First-principles data

With PBEsol on HSE06 geometries, we obtain for substitutional Sb (Sb_C) in diamond (C) (charge 0, spin 1/2, about C3v symmetry, nucleus: C with 4 C at 1.54 to 1.55 Å, 4.37 Å from the atom with the most spin, mean of 3 alike) (remark: the cell is far too small for this state) an isotropic ¹³C hyperfine coupling a of 28.8 MHz, an axial ¹³C hyperfine coupling b (A∥ = a + 2b) of 0.06 MHz and a net spin on the atom (in its Voronoi cell) of 0.005 electrons. With HSE06, we obtain for a Mg–O defect pair (Mg_Si–O_C) in 4H-SiC (4H polytype, charge -1, spin 1/2, on the hexagonal site of C and the quasi-cubic site of Si, about Cs symmetry, nucleus: C with 4 Si at 1.88 to 1.90 Å, 4.45 Å from the atom with the most spin) an isotropic ¹³C hyperfine coupling a of 28.2 MHz, an axial ¹³C hyperfine coupling b (A∥ = a + 2b) of 1.94 MHz, a net spin on the atom (in its Voronoi cell) of 0.022 electrons, a net s spin on the atom (in its PAW sphere) of 0.004 electrons and a net p spin on the atom (in its PAW sphere) of 0.011 electrons.